DFT results

## RbLaSn2S6 (P4/mmm), on the lattice of RbLaTi2S6
DFT (PBEsol) results
density of states within about 0.2 eV of the Fermi level: 0.150 states/eV per atom

## ordered NbAs0.25P0.75 (Pmm2), biaxial ε_∥ = +1%, (001) plane
SCAN results
density of states within about 0.2 eV of the Fermi level: 0.127 states/eV per atom

## ordered Si0.5Sn0.5 (Cm)
AM05 results
density of states within about 0.2 eV of the Fermi level: 0.067 states/eV per atom

## iron(II) sulfide (P63mc)
DFT (PBE) results
remark: doubtful
density of states within about 0.2 eV of the Fermi level: 1.045 states/eV per atom
mean Fermi velocity: 2.689 10⁵ m/s
energy relative to the P63/mmc structure: 12.00 meV/atom

## cobalt palladium nickel silicide CoPd3Ni2Si3 (I-4m2), at p = 6 GPa
DFT (PBEsol) results
density of states within about 0.2 eV of the Fermi level: 0.638 states/eV per atom

## FeCo2Ni (P4/mmm)
RPBE results
density of states within about 0.2 eV of the Fermi level: 0.856 states/eV per atom
spin polarisation near the Fermi level: -58.23 %
largest spin moment on one atom: 2.537 μB

## iron nickel boride FeNiB2 (Pmn21), biaxial ε_∥ = +2%, (001) plane
DFT (r2SCAN) results
remark: doubtful
density of states within about 0.2 eV of the Fermi level: 0.251 states/eV per atom

## vanadium platinum silicide VPtSi (F-43m), in the VCoSi lattice
rSCAN results
density of states within about 0.2 eV of the Fermi level: 0.517 states/eV per atom
mean Fermi velocity: 2.564 10⁵ m/s
spin polarisation near the Fermi level: 86.10 %
largest spin moment on one atom: 0.972 μB

## MgCuO2 (P-6m2)
WC results
density of states within about 0.2 eV of the Fermi level: 0.436 states/eV per atom
mean Fermi velocity: 2.992 10⁵ m/s
spin polarisation near the Fermi level: 7.08 %

## barium strontium iridium oxide BaSrIrO4 (I4mm), (001) in-plane biaxial strain of +2.4%, no out-of-plane cell relaxation
vdW-DF-C09 results
density of states within about 0.2 eV of the Fermi level: 0.589 states/eV per atom

## niobium vanadium carbide Nb4VC5 (R-3m), at p = 6 GPa
DFT (PBEsol) results
density of states within about 0.2 eV of the Fermi level: 0.413 states/eV per atom

## ordered Pt2Ge0.5Si0.5 (C2/m)
DFT (r2SCAN) results
density of states within about 0.2 eV of the Fermi level: 0.237 states/eV per atom

## NbS2, sheet, on the lattice of NbSe2
DFT (PBE) results
density of states within about 0.2 eV of the Fermi level: 0.962 states/eV per atom

## Cu2IrGa intermetallic (Fm-3m)
DFT (PBEsol) results
density of states within about 0.2 eV of the Fermi level: 0.447 states/eV per atom
mean Fermi velocity: 6.798 10⁵ m/s

## Ta6AuPd intermetallic (Pm-3)
MS2 results
density of states within about 0.2 eV of the Fermi level: 1.192 states/eV per atom

## GeSiTaTi (Pmmm), biaxial ε_∥ = +1%, (001) plane
DFT (r2SCAN) results
density of states within about 0.2 eV of the Fermi level: 0.434 states/eV per atom
energy relative to the unstrained cell: 1.846 meV/atom
mean in-plane stress, positive in tension: 1.944 GPa